Simulation summary

PBE+D3(BJ) run on Zn5SSe4 (R3m), +1% biaxial strain in the (0001) plane, other dimensions held finished: electron effective mass m* = 0.11 mₑ
DFT (LDA) run on SrCaZrTiO6 (P-42c), +2% uniaxial strain along [001] finished: electron effective mass m* = 1.11 mₑ